At the HSE06 level, B on Si's site next to interstitial Ni in diamond cubic Si [Fd-3m] (net spin 1 μB at charge 0 and 0 μB at charge -1) (remark: such values missed their lab check) shows an E_rel (q = 0, from the q = -1 geometry) of 0.17 eV, a dimensionless Huang–Rhys coupling constant S for the defect relaxing in charge state 0 from its charge -1 geometry of 8.7, an effective harmonic phonon energy of the q = 0 potential energy curve in the 0/-1 configuration coordinate diagram of 19 meV, an E_rel (q = -1, from the q = 0 geometry) of 0.12 eV, a dimensionless Huang–Rhys coupling constant S for the defect relaxing in charge state -1 from its charge 0 geometry of 6.8 and an effective harmonic phonon energy of the q = -1 potential energy curve in the 0/-1 configuration coordinate diagram of 18 meV.

At the DD-r2SCAN level, Na on Hf's site in monoclinic HfO2 [P21/c] (net spin 0 μB at charge -1 and 1 μB at charge -2) (remark: one charge is never the lowest (negative U); such values missed their lab check) shows an E_rel (q = -2, from the q = -1 geometry) of 4.84 eV.

According to HISS, a nitrogen monovacancy in beta-Si₃N₄ (on N bonded to 3 Si at 1.73 Å on average, magnetization 0 μB per cell at charge +1 and 1 μB per cell at charge 0) (remark: such values missed their lab check) has an E_rel (q = +1, from the q = 0 geometry) of 1.09 eV, a dimensionless Huang–Rhys coupling constant S for the defect relaxing in charge state +1 from its charge 0 geometry of 27, an effective harmonic phonon energy of the q = +1 potential energy curve in the +1/0 configuration coordinate diagram of 36 meV, an E_rel (q = 0, from the q = +1 geometry) of 1.24 eV, a dimensionless Huang–Rhys coupling constant S for the defect relaxing in charge state 0 from its charge +1 geometry of 26 and an effective harmonic phonon energy of the q = 0 potential energy curve in the +1/0 configuration coordinate diagram of 42 meV.

According to HSE06, Y on Al's site next to a vacancy of Al in wurtzite AlN [P63mc] (net spin 3 μB at charge 0 and 2 μB at charge -1) (remark: the spin is unsure; such values missed their lab check) has an E_rel (q = 0, from the q = -1 geometry) of 0.52 eV, a dimensionless Huang–Rhys coupling constant S for the defect relaxing in charge state 0 from its charge -1 geometry of 9.8, an effective harmonic phonon energy of the q = 0 potential energy curve in the 0/-1 configuration coordinate diagram of 40 meV, an E_rel (q = -1, from the q = 0 geometry) of 0.50 eV, a dimensionless Huang–Rhys coupling constant S for the defect relaxing in charge state -1 from its charge 0 geometry of 9.4 and an effective harmonic phonon energy of the q = -1 potential energy curve in the 0/-1 configuration coordinate diagram of 40 meV.

According to DD-r2SCAN, antisite gallium on the nitrogen sublattice in α-GaN (μ_tot(q = +1) = 3 μB, μ_tot(q = 0) = 2 μB) (remark: such values missed their lab check) has an E_rel (q = +1, from the q = 0 geometry) of 0.56 eV, a dimensionless Huang–Rhys coupling constant S for the defect relaxing in charge state +1 from its charge 0 geometry of 14, an effective harmonic phonon energy of the q = +1 potential energy curve in the +1/0 configuration coordinate diagram of 34 meV, an E_rel (q = 0, from the q = +1 geometry) of 0.60 eV, a dimensionless Huang–Rhys coupling constant S for the defect relaxing in charge state 0 from its charge +1 geometry of 14 and an effective harmonic phonon energy of the q = 0 potential energy curve in the +1/0 configuration coordinate diagram of 38 meV.

According to DD-r2SCAN, interstitial H in 4H-SiC [P63mc] (net spin 1 μB at charge 0 and 0 μB at charge -1, in a metastable form at charge -1) (remark: one charge is never the lowest (negative U); such values missed their lab check) has an E_rel (q = 0, from the q = -1 geometry) of 0.65 eV, a dimensionless Huang–Rhys coupling constant S for the defect relaxing in charge state 0 from its charge -1 geometry of 9.8, an effective harmonic phonon energy of the q = 0 potential energy curve in the 0/-1 configuration coordinate diagram of 62 meV, an E_rel (q = -1, from the q = 0 geometry) of 0.73 eV, a dimensionless Huang–Rhys coupling constant S for the defect relaxing in charge state -1 from its charge 0 geometry of 10 and an effective harmonic phonon energy of the q = -1 potential energy curve in the 0/-1 configuration coordinate diagram of 69 meV.

At the r2SCAN level, a gallium monovacancy complexed with a hydrogen interstitial in monoclinic InGaZnO₄ [P2/m] (cation-ordered cell, M = 1 μB at charge +1, M = 0 μB at charge 0) (remark: one charge is never the lowest (negative U); the spin is unsure; from an extrapolated curve; such values missed their lab check) shows an E_rel (q = +1, from the q = 0 geometry) of 0.71 eV and a dimensionless Huang–Rhys coupling constant S for the defect relaxing in charge state +1 from its charge 0 geometry of 24.

At the HISS level, osmium substituting for zirconium in baddeleyite (ZrO₂) (μ_tot(q = 0) = 2 μB, μ_tot(q = -1) = 1 μB) (remark: such values missed their lab check) shows an E_rel (q = 0, from the q = -1 geometry) of 0.93 eV, a dimensionless Huang–Rhys coupling constant S for the defect relaxing in charge state 0 from its charge -1 geometry of 16, an effective harmonic phonon energy of the q = 0 potential energy curve in the 0/-1 configuration coordinate diagram of 52 meV, an E_rel (q = -1, from the q = 0 geometry) of 0.93 eV, a dimensionless Huang–Rhys coupling constant S for the defect relaxing in charge state -1 from its charge 0 geometry of 16 and an effective harmonic phonon energy of the q = -1 potential energy curve in the 0/-1 configuration coordinate diagram of 50 meV.

At the HISS level, yttrium substituting for silicon in alpha-quartz SiO₂ [P3₂21] (μ_tot(q = 0) = 1 μB, μ_tot(q = -1) = 0 μB) (remark: it has rearranged away from the named sites; such values missed their lab check) shows an E_rel (q = 0, from the q = -1 geometry) of 1.52 eV and an E_rel (q = -1, from the q = 0 geometry) of 2.99 eV.

At the HISS level, palladium substituting for zinc in wurtzite ZnO [P6₃mc] (μ_tot(q = +2) = 2 μB, μ_tot(q = +1) = 3 μB) (remark: a lower electronic state was found; from an extrapolated curve; such values missed their lab check) shows an E_rel (q = +2, from the q = +1 geometry) of 1.58 eV.

According to HISS, a gallium substitutional in diamond (C) (μ_tot(q = 0) = 1 μB, μ_tot(q = -1) = 0 μB) (remark: such values missed their lab check) has an E_rel (q = 0, from the q = -1 geometry) of 0.27 eV, a dimensionless Huang–Rhys coupling constant S for the defect relaxing in charge state 0 from its charge -1 geometry of 3.3, an effective harmonic phonon energy of the q = 0 potential energy curve in the 0/-1 configuration coordinate diagram of 81 meV, an E_rel (q = -1, from the q = 0 geometry) of 0.31 eV, a dimensionless Huang–Rhys coupling constant S for the defect relaxing in charge state -1 from its charge 0 geometry of 3.3 and an effective harmonic phonon energy of the q = -1 potential energy curve in the 0/-1 configuration coordinate diagram of 93 meV.

At the r2SCAN level, palladium substituting for aluminum in alpha-Al₂O₃ (μ_tot(q = -2) = 1 μB, μ_tot(q = -3) = 0 μB) (remark: such values missed their lab check) shows an E_rel (q = -2, from the q = -3 geometry) of 1.55 eV, a dimensionless Huang–Rhys coupling constant S for the defect relaxing in charge state -2 from its charge -3 geometry of 64, an effective harmonic phonon energy of the q = -2 potential energy curve in the -2/-3 configuration coordinate diagram of 19 meV, an E_rel (q = -3, from the q = -2 geometry) of 1.73 eV, a dimensionless Huang–Rhys coupling constant S for the defect relaxing in charge state -3 from its charge -2 geometry of 77 and an effective harmonic phonon energy of the q = -3 potential energy curve in the -2/-3 configuration coordinate diagram of 18 meV.

According to r2SCAN, a ruthenium substitutional in Ge-I (μ_tot(q = 0) = 0 μB, μ_tot(q = -1) = 1 μB) (remark: one charge would lose its carrier to a band; depends on the cell's size; such values missed their lab check) has an E_rel (q = 0, from the q = -1 geometry) of 0.01 eV, a dimensionless Huang–Rhys coupling constant S for the defect relaxing in charge state 0 from its charge -1 geometry of 0.71, an effective harmonic phonon energy of the q = 0 potential energy curve in the 0/-1 configuration coordinate diagram of 20 meV, an E_rel (q = -1, from the q = 0 geometry) of 0.01 eV, a dimensionless Huang–Rhys coupling constant S for the defect relaxing in charge state -1 from its charge 0 geometry of 0.65 and an effective harmonic phonon energy of the q = -1 potential energy curve in the 0/-1 configuration coordinate diagram of 19 meV.

At the HSE06 level, interstitial silicon in zinc-blende Si₀.₅Ge₀.₅ [F4̄3m] (ordered alloy, total magnetic moment 0 μB for q = +2 and 1 μB for q = +1) (remark: it has rearranged away from the named sites; one charge is never the lowest (negative U); such values missed their lab check) shows an E_rel (q = +2, from the q = +1 geometry) of 0.96 eV and an E_rel (q = +1, from the q = +2 geometry) of 0.02 eV.